Calculated properties

## monoclinic HfO2 (space group P21/c), point defect W_Hf, spin-polarized, total moment 2 μB at charge state 0 and 3 μB at charge state -1
DFT-r2SCAN results
remark: the host also self-traps holes; such energies were too low in their lab check
E_em for hole capture at q = -1 (vertical, if radiative): 2.89 eV